1. Mg at the Al Σ11 (332) symmetric tilt GB with [1-10] tilt axis (fcc), A = 1.12 nm² per solute: DFT-PBEsol (remark: only its sign in r2SCAN was checked against measurements) Rice-Wang change in the work of separation per solute atom (negative if embrittling) (solute at its most stable site on either fracture surface) -0.26 eV
2. Zr at the Ru(0001)/TiN(111) coincidence interface with Ti-terminated TiN, areal solute density 1/1.01 nm⁻², commensurate 16:13 surface cells, θ = 13.9°, ε(TiN) = 0.3%, 0.3%: DFT-r2SCAN (remark: this method missed its lab check; an idealized interface, with no sites tried inside the TiN; the conductor would break within itself first) Rice-Wang change in the work of separation per solute atom (negative if embrittling) (solute on the TiN fracture surface) 1.22 eV, change in the work of separation per area (solute on the TiN fracture surface) 0.19 J/m²
3. argon solute at the Σ9 (114)[1-10] coincidence-site-lattice symmetric tilt boundary in bcc molybdenum, A = 0.84 nm² per solute: DFT-r2SCAN (remark: only its sign was checked against measurements) Rice-Wang change in the work of separation per solute atom (negative if embrittling) (solute at its most stable site on either fracture surface) -5.92 eV, change in the work of separation per area (solute at its most stable site on either fracture surface) -1.13 J/m²
4. substitutional C on a Si site at the C54 TiSi2(001)/Ti-terminated TiN(111) coincidence interface, 1 solute per 1.38 nm², 7:19 surface-cell coincidence, twist 4.2°, TiN strain -3.1% and -3.6%, axes set so that a < b < c: DFT-r2SCAN (remark: this method missed its lab check; an idealized interface, with no sites tried inside the TiN; may not be fully relaxed; the host has moments that may be an artifact; the interface was relaxed in a higher electronic state; the fracture surfaces are metastable; the conductor would break within itself first) Rice-Wang change in the work of separation per solute atom (negative if embrittling) (solute on the TiN fracture surface) -0.12 eV, change in the work of separation per area (solute on the TiN fracture surface) -0.01 J/m²
5. O on an interstitial site of the Al-terminated θ-CuAl2(001) / Ta-terminated WC-type TaN(0001) coincidence interface, areal solute density 1/1.08 nm⁻², commensurate 3:15 surface cells, θ = 15°, ε(TaN) = 0.1%, -3.7%: DFT-PBEsol (remark: the same calculation in r2SCAN missed its lab check; an idealized interface, with no sites tried inside the TaN; the conductor would break within itself first; the fracture surfaces are metastable) Rice-Wang change in the work of separation per solute atom (negative if embrittling) (solute on the CuAl2 fracture surface) -0.16 eV
6. interfacial Ni in the Ir(111)/Si3N4(0001) coincidence interface (beta polymorph of Si3N4), areal solute density 1/1.60 nm⁻², commensurate 25:3 surface cells, θ = 30°, ε(Si3N4) = 3.2%, 3.2%: DFT-r2SCAN (remark: this method missed its lab check; an idealized interface, with no sites tried inside the Si3N4; the fracture surfaces are metastable) Rice-Wang change in the work of separation per solute atom (negative if embrittling) (solute on the Ir fracture surface) 0.25 eV, change in the work of separation per area (solute on the Ir fracture surface) 0.03 J/m²
7. substitutional B on an Si site at the coincidence interface between tetragonal MoSi2(110) and Ru(0001), 1 solute per 1.24 nm², 7:19 surface unit cell match, twist angle 4.2°, Ru strain 1.6% and 1.3%: DFT-PBEsol (remark: the same calculation in r2SCAN missed its lab check; an idealized interface, with no sites tried inside the Ru; the conductor would break within itself first) Rice-Wang change in the work of separation per solute atom (negative if embrittling) (solute on the MoSi2 fracture surface) 0.49 eV
8. palladium at the Σ7 (321)[-111] symmetric tilt grain boundary in fcc copper, A = 0.96 nm² per solute: DFT-r2SCAN (remark: only its sign was checked against measurements) Rice-Wang change in the work of separation per solute atom (negative if embrittling) (solute at its most stable site on either fracture surface) 0.18 eV, change in the work of separation per area (solute at its most stable site on either fracture surface) 0.03 J/m²
9. Cl replacing Al at the coincidence interface of RuAl(110) with O-terminated α-quartz SiO2(0001), areal solute density 1/1.26 nm⁻², commensurate 10:6 surface cells, θ = 0°, ε(SiO2) = 1.1%, -1%: DFT-PBEsol (remark: the same calculation in r2SCAN missed its lab check; an idealized interface, with no sites tried inside the SiO2; the partner has distorted; the interface was relaxed in a higher electronic state; a lower, rearranged form isn't counted; the conductor would break within itself first; the fracture surfaces are metastable; the bare oxygen-rich face may have a lower form) Rice-Wang change in the work of separation per solute atom (negative if embrittling) (solute on the RuAl fracture surface) -1.45 eV
10. magnesium solute at the Σ9 (114)[1-10] coincidence-site-lattice symmetric tilt boundary in bcc tungsten, A = 0.85 nm² per solute: RPBE (remark: only its sign in r2SCAN was checked against measurements) Rice-Wang change in the work of separation per solute atom (negative if embrittling) (solute at its most stable site on either fracture surface) -1.20 eV
11. B at the Au Σ11 (113) symmetric tilt GB with [1-10] tilt axis (fcc), A = 0.71 nm² per solute: DFT-r2SCAN (remark: only its sign was checked against measurements) Rice-Wang change in the work of separation per solute atom (negative if embrittling) (solute left where the cleavage finds it) -0.51 eV, change in the work of separation per area (solute left where the cleavage finds it) -0.12 J/m²
12. Mn substituting for Si at the (113) twin boundary in C54 TiSi2, one solute atom per 0.72 nm², with a the shortest axis and c the longest: RPBE (remark: not checked against measurements; the fracture surfaces are metastable; may depend strongly on the coverage) Rice-Wang change in the work of separation per solute atom (negative if embrittling) (solute left where the cleavage finds it) 0.87 eV
13. interfacial Au in the Cu(111)/SiO2(0001) coincidence interface (crystalline SiO2, α-quartz structure, O-terminated), areal solute density 1/0.66 nm⁻², commensurate 4:1 surface cells, θ = 0°, ε(SiO2) = 2.8%, 2.8%: RPBE (remark: the same calculation in r2SCAN missed its lab check; an idealized interface, with no sites tried inside the SiO2; the conductor would break within itself first; the bare oxygen-rich face may have a lower form) Rice-Wang change in the work of separation per solute atom (negative if embrittling) (solute on the Cu fracture surface) -0.43 eV
14. RhAl (CsCl prototype), Σ3 (111)[1-10] symmetric tilt grain boundary, Ta on Rh site, A = 0.61 nm² per solute: RPBE (remark: not checked against measurements; the fracture surfaces are metastable) Rice-Wang change in the work of separation per solute atom (negative if embrittling) (solute at its most stable site on either fracture surface) -0.59 eV
15. Mg substituting for Al at the coincidence interface of Al-terminated θ-CuAl2(001) with two sheets of graphene, 1.08 nm² per solute atom, 3:20 coincidence of surface unit cells, 15° in-plane rotation, strain in graphene of 3.5% and -0.4%: rev-vdW-DF2 (remark: the same calculation in r2SCAN missed its lab check; an idealized interface, with no sites tried inside the graphene) Rice-Wang change in the work of separation per solute atom (negative if embrittling) (solute on the graphene fracture surface) 2.18 eV
16. IrAl (CsCl prototype), Σ5 (310)[001] symmetric tilt GB, Mg on Ir site, A = 0.85 nm² per solute: DFT-PBEsol (remark: not checked against measurements) Rice-Wang change in the work of separation per solute atom (negative if embrittling) (solute left where the cleavage finds it) -1.42 eV
17. Zr at the coincidence interface of Rh(111) with N-terminated TiN(111), one solute atom per 1.00 nm², matched at 16:13 surface cells, rotated by 13.9°, TiN strained by -0.4% and -0.4%: RPBE (remark: the same calculation in r2SCAN missed its lab check; an idealized interface, with no sites tried inside the TiN) Rice-Wang change in the work of separation per solute atom (negative if embrittling) (solute on the TiN fracture surface) 0.10 eV
18. P substituting for Mo at the coincidence interface of tetragonal MoSi2(110) with N-terminated WC-type TaN(0001), areal solute density 1/0.71 nm⁻², commensurate 4:9 surface cells, θ = 0.1°, ε(TaN) = 2.8%, 2.5%: DFT-PBEsol (remark: the same calculation in r2SCAN missed its lab check; an idealized interface, with no sites tried inside the TaN; the fracture surfaces are metastable) Rice-Wang change in the work of separation per solute atom (negative if embrittling) (solute on the MoSi2 fracture surface) -2.69 eV
19. substitutional B at a Si site of the coincidence interface joining Si-terminated NiSi2(111) to N-terminated TiN(111), areal solute density 1/0.88 nm⁻², commensurate 7:12 surface cells, θ = 10.9°, ε(TiN) = -2.8%, -2.8%: RPBE (remark: the same calculation in r2SCAN missed its lab check; an idealized interface, with no sites tried inside the TiN; the conductor would break within itself first; the fracture surfaces are metastable) Rice-Wang change in the work of separation per solute atom (negative if embrittling) (solute on the TiN fracture surface) -1.16 eV
20. Ru substituting for Mo at the coincidence interface of tetragonal MoSi2(110) with Ti-terminated TiN(111), areal solute density 1/0.71 nm⁻², commensurate 4:9 surface cells, θ = 0.1°, ε(TiN) = 0.9%, 0.6%: DFT-r2SCAN (remark: this method missed its lab check; an idealized interface, with no sites tried inside the TiN; the conductor would break within itself first) Rice-Wang change in the work of separation per solute atom (negative if embrittling) (solute on the TiN fracture surface) 2.22 eV, change in the work of separation per area (solute on the TiN fracture surface) 0.50 J/m²
21. O at the Σ3 (111)[1-10] symmetric tilt grain boundary in bcc Ta, one solute atom per 0.76 nm²: DFT-PBEsol (remark: only its sign in r2SCAN was checked against measurements) Rice-Wang change in the work of separation per solute atom (negative if embrittling) (solute at its most stable site on either fracture surface) -0.55 eV
22. Al at the Mo(110)/TaN(0001) coincidence interface with N-terminated WC-type TaN, areal solute density 1/1.05 nm⁻², commensurate 15:14 surface cells, θ = 0.4°, ε(TaN) = 1.4%, -0.7%: DFT-PBEsol (remark: the same calculation in r2SCAN missed its lab check; an idealized interface, with no sites tried inside the TaN; the fracture surfaces are metastable) Rice-Wang change in the work of separation per solute atom (negative if embrittling) (solute on the TaN fracture surface) -1.35 eV
23. Ru solute atom in the Σ9 (114)/[1-10] symmetric tilt GB of face-centred cubic Ir, A = 1.25 nm² per solute: DFT-r2SCAN (remark: only its sign was checked against measurements; the parted cell's thin grains changed as it relaxed) Rice-Wang change in the work of separation per solute atom (negative if embrittling) (solute at its most stable site on either fracture surface) -0.11 eV, change in the work of separation per area (solute at its most stable site on either fracture surface) -0.01 J/m²
24. phosphorus on Al sites in the RuAl(110) / Ta-terminated WC-type TaN(0001) coincidence interface, areal solute density 1/1.51 nm⁻², commensurate 6:10 surface cells, θ = 24.7°, ε(TaN) = 1.6%, -0.5%: DFT-r2SCAN (remark: this method missed its lab check; an idealized interface, with no sites tried inside the TaN; the host has moments that may be an artifact; may not be fully relaxed; the conductor would break within itself first) Rice-Wang change in the work of separation per solute atom (negative if embrittling) (solute on the RuAl fracture surface) -0.06 eV, change in the work of separation per area (solute on the RuAl fracture surface) -0.01 J/m²
25. Sn at the coincidence interface of Rh(111) with Ta-terminated WC-type TaN(0001), one solute atom per 1.00 nm², matched at 16:13 surface cells, rotated by 13.9°, TaN strained by 1.5% and 1.5%: DFT-PBEsol (remark: the same calculation in r2SCAN missed its lab check; an idealized interface, with no sites tried inside the TaN; the conductor would break within itself first) Rice-Wang change in the work of separation per solute atom (negative if embrittling) (solute on the TaN fracture surface) -0.13 eV
26. Hf at the Cu(111)/3C-SiC(111) coincidence interface with Si-terminated SiC, areal solute density 1/0.72 nm⁻², commensurate 13:9 surface cells, θ = 13.9°, ε(SiC) = -1.4%, -1.4%: DFT-PBEsol (remark: the same calculation in r2SCAN missed its lab check; an idealized interface, with no sites tried inside the SiC; the conductor would break within itself first; includes a transfer of charge that parted faces wouldn't have) Rice-Wang change in the work of separation per solute atom (negative if embrittling) (solute on the SiC fracture surface) 0.68 eV
27. In segregated at the Σ5 (310)[001] symmetric tilt grain boundary in fcc Rh, A = 0.91 nm² per solute: DFT-PBEsol (remark: only its sign in r2SCAN was checked against measurements) Rice-Wang change in the work of separation per solute atom (negative if embrittling) (solute left where the cleavage finds it) -0.69 eV
28. titanium on Al sites in the Al3Sc(111) / N-terminated WC-type TaN(0001) coincidence interface, areal solute density 1/0.87 nm⁻², commensurate 1:4 surface cells, θ = 0°, ε(TaN) = -1.6%, -1.6%: DFT-PBEsol (remark: the same calculation in r2SCAN missed its lab check; an idealized interface, with no sites tried inside the TaN; a lower, rearranged form isn't counted; the conductor would break within itself first; the fracture surfaces are metastable) Rice-Wang change in the work of separation per solute atom (negative if embrittling) (solute on the TaN fracture surface) -2.35 eV
29. Ru(0001)/β-Si3N4(0001) CSL heterointerface containing F, areal solute density 1/1.58 nm⁻², commensurate 25:3 surface cells, θ = 30°, ε(Si3N4) = 2.6%, 2.6%: DFT-PBEsol (remark: the same calculation in r2SCAN missed its lab check; an idealized interface, with no sites tried inside the Si3N4; the fracture surfaces are metastable) Rice-Wang change in the work of separation per solute atom (negative if embrittling) (solute on the Ru fracture surface) -1.21 eV
30. interstitial O at the coincidence interface of tetragonal MoSi2(110) with O-terminated α-quartz SiO2(0001), one solute atom per 1.59 nm², matched at 9:7 surface cells, rotated by 19°, SiO2 strained by 4.4% and 4%: RPBE (remark: the same calculation in r2SCAN missed its lab check; an idealized interface, with no sites tried inside the SiO2; the partner has distorted; the fracture surfaces are metastable; the conductor would break within itself first; the bare oxygen-rich face may have a lower form) Rice-Wang change in the work of separation per solute atom (negative if embrittling) (solute on the MoSi2 fracture surface) 0.10 eV
31. Ge at the (11-24)[1-100] symmetric tilt grain boundary of hcp Ru, A = 0.65 nm² per solute: RPBE (remark: only its sign in r2SCAN was checked against measurements) Rice-Wang change in the work of separation per solute atom (negative if embrittling) (solute at its most stable site on either fracture surface) -1.57 eV